crystal  theory  d(Mo–P) at the transition state for the bond being cleaved [Å]  transition-state imaginary-mode wavenumber with immobile slab atoms, sign dropped [cm^-1]  net Bader charge of the adsorbate at the transition state [e]  ZPVE correction to the forward barrier height [eV]
Mo(PF3)4(ads) → Mo(PF3)3(ads) + PF3(ads) on Si-terminated t-MoSi2(112)  rev-vdW-DF2  3.11  74  -0.19  -0.04